First-principles data

Compound  Space group  Functional  B0 [GPa]
Zr₈AlIn₃  Imm2  r²SCAN  105
Sr2BiI  R-3m  PBEsol  23
Pd₂In  C2/m  PET-OMAD-S (machine-learned potential)  147
TiV2Ir  Ama2  PET-OMAD-S (machine-learned potential)  206